Simulation summary

TM predicts that WB4 (space group P63/mmc, No. 194) has a density of states within about 0.2 eV of the Fermi energy of 0.106 states/eV per atom.

HISS+SOC predicts that Ta3In (space group P4/mmm) (-1.2% biaxial strain in the (100) plane) has a density of states within about 0.2 eV of the Fermi energy of 0.470 states/eV per atom, an average electron speed at the Fermi level of 4.072 10⁵ m/s, a total energy per atom referenced to zero strain of 3.982 meV per atom and a mean biaxial stress (tension positive) of -2.948 GPa.

PBEsol gives NbCo4Al (space group F-43m, No. 216) a density of states within about 0.2 eV of the Fermi energy of 1.232 states/eV per atom, a Hill-averaged shear modulus GH of 101.5 GPa, a polycrystalline Young's modulus (Hill) of 267.1 GPa, an elastic stiffness c11 of 349.9 GPa, an elastic stiffness c12 of 187.1 GPa and an elastic stiffness c44 of 117.6 GPa.

HSE06 predicts that CoSi (space group Immm, No. 71) has a density of states within about 0.2 eV of the Fermi energy of 0.203 states/eV per atom and an average electron speed at the Fermi level of 5.124 10⁵ m/s.

HSE06 gives TiNb2CN2 (space group I4/mmm) a density of states within about 0.2 eV of the Fermi energy of 0.268 states/eV per atom.

PBEsol predicts that Ni2Ge (space group Pmmn, No. 59) has a density of states within about 0.2 eV of the Fermi energy of 0.444 states/eV per atom, a free-carrier plasma energy averaged over all directions of 4.125 eV and a directionally averaged resistivity–mean free path product of 13.44 10⁻¹⁶ Ω m².

PBEsol+D3(BJ) predicts that La3Zn2Ga (space group Cmmm, No. 65) has a density of states within about 0.2 eV of the Fermi energy of 1.058 states/eV per atom.

BEEF-vdW gives Ir5Rh3 (space group P4/mmm, No. 123) a density of states within about 0.2 eV of the Fermi energy of 1.113 states/eV per atom.

PBEsol gives Hf4PtPd (space group P4/mmm, No. 123) (-1.2% uniaxial strain along [001]) a density of states within about 0.2 eV of the Fermi energy of 0.515 states/eV per atom, a total energy per atom referenced to zero strain of 0.744 meV per atom and an axial stress under uniaxial loading (tensile positive) of -1.213 GPa.

SCAN+rVV10 predicts that PtIr2 (space group P-3m1, No. 164) has a density of states within about 0.2 eV of the Fermi energy of 0.980 states/eV per atom and an average electron speed at the Fermi level of 5.543 10⁵ m/s.

AM05 gives TiIrGe (space group P-6m2, No. 187) a density of states within about 0.2 eV of the Fermi energy of 0.645 states/eV per atom and an average electron speed at the Fermi level of 4.350 10⁵ m/s.

mTASK gives Ba2Cd4P2SbAs (space group I4mm) (on the lattice of Ba2Ca4P2SbAs) a density of states within about 0.2 eV of the Fermi energy of 0.288 states/eV per atom.

PBEsol gives Zr4W (space group I4/m, No. 87) a density of states within about 0.2 eV of the Fermi energy of 1.227 states/eV per atom, a Hill-averaged shear modulus GH of 41.64 GPa, a polycrystalline Young's modulus (Hill) of 110.5 GPa, an elastic stiffness c11 of 154.9 GPa, an elastic stiffness c12 of 79.73 GPa and an elastic stiffness c13 of 73.77 GPa.

HSE06 gives MnSeF (space group P3m1, No. 156) (+1.5% shear strain between [11-20] and [1-100]) a density of states within about 0.2 eV of the Fermi energy of 0.203 states/eV per atom, a spin polarization around the Fermi energy of 99.73 % and a largest atomic spin magnetic moment of 4.165 μ_B.

r2SCAN+rVV10 predicts that Mg2Al (space group P63/mmc, No. 194) has a density of states within about 0.2 eV of the Fermi energy of 0.399 states/eV per atom.

LDA predicts that InGa (space group P21/m, No. 11) has a density of states within about 0.2 eV of the Fermi energy of 0.421 states/eV per atom and an average electron speed at the Fermi level of 11.29 10⁵ m/s.